DFT results

crystal  system  functional  remark  min. E_seg, E(most stable segregation site) − E(most stable site in bulk Cu) [eV]
Ni at the Σ27 (115)[1-10] symmetric tilt grain boundary of fcc Cu  1.0 solute atoms/nm²  RPBE  the same calculation in r2SCAN missed its lab check; may depend on the cell's size; the solute's site lies off the boundary plane  -0.03